formula	system	functional	remark	isotropic ⁹¹Zr hyperfine coupling a [MHz]
monoclinic O2Zr	vacancy–magnesium defect pair (VO–MgZr), charge -1, spin 1/2, on the O site with 3 Zr at a mean 2.09 Å, about C1 symmetry, nucleus: Zr with 7 O at 2.06 to 2.27 Å, 3.4 Å from the atom with the most spin	DD-PBE0 on HSE06 geometries	hardly checked against measurements for such a metal; much of the isotropic part may be the PAW potential's error; the isotropic part is numerically unsure by about 3 MHz; the orbital term is left out, and may be large; the isotropic part lacks core polarization	-10.0